Calculated properties

When an undercoordinated C atom with three Si neighbours near the interface of 4H-SiC/SiO2 on the polar faces of the 4H-SiC (0.8 Å into the 4H-SiC from interface 2, the C face, (000-1), of 4H-SiC against SiO2, total charge 0, reaction: C-H + H2O → C-OH + H2) is calculated with hybrid DFT (HSE06) (remark: one path at one site in one model; an end point may not be fully relaxed; the reactants have a lower arrangement; not checked against measurements), the energy of the initial state relative to the neutral passivated site alone and H2O in the gas is 0.14 eV.
We ran r2SCAN+rVV10 on a Si dangling bond (backed by three N) near the interface of Si3N4 on the polar faces of GaN (1.0 Å into the amorphous Si3N4 from interface 2, the N face, (000-1), of GaN against Si3N4, total charge 0, reaction: Si-H + H2O → Si-OH + H2) (remark: one path at one site in one model; not checked against measurements) and found that its energy of the initial state relative to the neutral passivated site alone and H2O in the gas is -0.45 eV, its energy of the transition state relative to the neutral passivated site alone and H2O in the gas is 1.38 eV and its energy of the final state relative to the neutral passivated site alone and H2O in the gas is -0.12 eV.